Computed values

DFT (r2SCAN) run on Ba-La-Au compound BaLaAu10 (Pmmm, #47) finished: reflectance (450 nm) = 43 %, reflectance (550 nm) = 51 %, reflectance (633 nm) = 63 %, reflectance (650 nm) = 63 %
r²SCAN+rVV10 run on NaZr2AsTe2 (R-3m, #166) finished: reflectance (450 nm) = 33 %, reflectance (550 nm) = 33 %, reflectance (633 nm) = 33 %, reflectance (650 nm) = 31 %
DFT (r2SCAN) run on Mn-Ga compound MnGa (I4/mmm, #139) finished: reflectance (450 nm) = 49 %, reflectance (550 nm) = 54 %, reflectance (633 nm) = 57 %, reflectance (650 nm) = 57 %
DFT (r2SCAN) run on Ca3Ir4Si4 (calcium iridium silicide) (I-43m, #217) finished: reflectance (450 nm) = 38 %, reflectance (550 nm) = 34 %, reflectance (633 nm) = 42 %, reflectance (650 nm) = 45 %
DFT (r2SCAN) run on PdHf3S6 (palladium hafnium sulfide) (R-3, #148) finished: reflectance (450 nm) = 30 %, reflectance (550 nm) = 25 %, reflectance (633 nm) = 31 %, reflectance (650 nm) = 32 %
DFT (r2SCAN) run on Pd2PtBi2 (R-3m) finished: reflectance (450 nm) = 56 %, reflectance (550 nm) = 63 %, reflectance (633 nm) = 68 %, reflectance (650 nm) = 68 %
DFT (r2SCAN) run on W-Rh-Ga compound W2Rh9Ga (P4/mmm, #123) finished: reflectance (450 nm) = 71 %, reflectance (550 nm) = 69 %, reflectance (633 nm) = 64 %, reflectance (650 nm) = 63 %
DFT (r2SCAN) run on Ni-V-Al compound Ni2VAl (Fm-3m, #225) finished: reflectance (450 nm) = 59 %, reflectance (550 nm) = 55 %, reflectance (633 nm) = 46 %, reflectance (650 nm) = 44 %
DFT (r2SCAN) run on Sr3Mg4Ge4 (strontium magnesium germanide) (Immm, #71) finished: reflectance (450 nm) = 61 %, reflectance (550 nm) = 51 %, reflectance (633 nm) = 49 %, reflectance (650 nm) = 49 %
DFT (r2SCAN) run on Sr-Ca-Au-Sn compound Sr2CaAu4Sn3 (P-4m2, #115) finished: reflectance (450 nm) = 53 %, reflectance (550 nm) = 54 %, reflectance (633 nm) = 52 %, reflectance (650 nm) = 51 %
DFT (r2SCAN) run on Hf8RhCu3 (P4/mmm) finished: reflectance (450 nm) = 53 %, reflectance (550 nm) = 53 %, reflectance (633 nm) = 52 %, reflectance (650 nm) = 52 %
DFT (r2SCAN) run on Ca-Zn-Al compound CaZn2Al (Cmcm, #63) finished: reflectance (450 nm) = 65 %, reflectance (550 nm) = 59 %, reflectance (633 nm) = 66 %, reflectance (650 nm) = 67 %